Computed values

r2SCAN+rVV10 gives Cs2Se2S in Cmc21 a formation energy of -0.98 eV per atom.

r2SCAN+U predicts that CrCu4Li3O8 in C2/m has a formation energy of -1.45 eV per atom.

r2SCAN+rVV10 predicts that AsCl6K2Tl in R3 has a formation energy of -1.48 eV per atom.

r²SCAN predicts that ordered Zr0.75Ti0.25 in P6_3/mmc has a formation energy of 0.04 eV per atom.

r²SCAN gives FeIrNi14 in Amm2 a formation energy of 0.00 eV per atom.

r²SCAN predicts that Bi2RuSc3Zr3 in P-62m has a formation energy of -0.47 eV per atom.

r²SCAN predicts that Ga4La3Y in P4/mmm has a formation energy of -0.63 eV per atom.

r²SCAN predicts that AcBeGeH in P3m1 has a formation energy of -0.68 eV per atom.

r²SCAN gives Ca5GaZn2 in I4/mcm a formation energy of -0.29 eV per atom.

r²SCAN gives FrGa9Rb2 in I-4m2 a formation energy of -0.20 eV per atom.

r2SCAN+rVV10 gives HfK2Se3 in Cmcm a formation energy of -1.54 eV per atom.

r²SCAN gives CuF8Na5 in Cmmm a formation energy of -2.62 eV per atom.